formula & symmetry & case & functional & remark & result \\
\hline
nickel disilicide (NiSi$_{2}$) & Fm$\bar{3}$m & W randomly substituted for Ni, Ni-site fraction 9%, overall site fraction 2.9/100 & r²SCAN on PBEsol geometries & - & electronic density of states at the Fermi energy, N(E$_{F}$) 0.25 states/(eV atom) \\
Cu & Fm-3m & randomly placed Mg atoms on Cu sites, 5.8 per 100 lattice sites & r²SCAN on PBEsol geometries & - & electronic density of states at the Fermi energy, N(E$_{F}$) 0.28 states/(eV atom) \\
tantalum heminitride (Ta$_{2}$N) & P$\bar{3}$m1 & Cu randomly substituted for Ta, Ta-site fraction 18%, overall site fraction 12.1/100 & PBEsol & - & electronic density of states at the Fermi energy, N(E$_{F}$) 0.38 states/(eV atom) \\
ruthenium monoaluminide (RuAl) & Pm$\bar{3}$m & atomic site-swapping disorder, degree of long-range order 0.91 on a scale from 0 (random) to 1 (ordered), ferromagnetic initial guess & LDA on PBEsol geometries & - & electronic density of states at the Fermi energy, N(E$_{F}$) 0.73 states/(eV atom); excess energy per atom over the defect-free crystal 0.052 eV atom⁻¹ \\
Al-Hf compound Al$_{3}$Hf & I4/mmm & freestanding 0.77-nm-diameter nanowire oriented along the [001] direction, D0_22, 24-atom repeat unit (Al$_{18}$Hf$_{6}$) & PBEsol on rescaled r²SCAN geometries & partly reconstructed from the ideal cut; functionals differ widely on its moments; its moments gain little, and may vanish with more k-points & electronic density of states at the Fermi energy, N(E$_{F}$) 0.874 states/(eV atom) \\
nickel monosilicide (NiSi) & Pnma & Mo randomly substituted for Ni, Ni-site fraction 6%, overall site fraction 3.1/100 & PBEsol & a cell changed shape, which a film might not allow & electronic density of states at the Fermi energy, N(E$_{F}$) 0.30 states/(eV atom) \\
Cu-Al compound Cu$_{3}$Al & Pmmn & free-standing (010) nanofilm (thickness 0.64 nm), Al/Cu-terminated on both sides, 5 atomic layers, axes chosen so that a is shorter than b & r2SCAN & - & electronic density of states at the Fermi energy, N(E$_{F}$) 0.443 states/(eV atom) \\
elemental tantalum (Ta) & Im$\bar{3}$m & Cu randomly substituted for Ta, N$_{defects}$/N$_{sites}$ = 12.0/100 & r²SCAN on PBEsol geometries & - & electronic density of states at the Fermi energy, N(E$_{F}$) 0.99 states/(eV atom) \\
ditantalum silicide (Ta$_{2}$Si) & I4/mcm & freestanding 0.64-nm-diameter nanowire oriented along the [001] direction, Ta$_{6}$Si$_{4}$ per period, 10 atoms in total & PBEsol on rescaled r²SCAN geometries & functionals differ widely on its moments & N(E$_{F}$) (with broadening, E$_{F}$ within the gap) 0.189 states/(eV atom) \\
molybdenum (Mo) & Im$\bar{3}$m & free-standing (111) nanofilm (thickness 1.18 nm), thickness: 13 atomic layers, adsorbate: F (ordered, top side only), coverage: 5.8 atoms/nm² & PBEsol on rescaled r²SCAN geometries & - & density of states at the Fermi energy per conductor atom 0.657 states/(eV atom) \\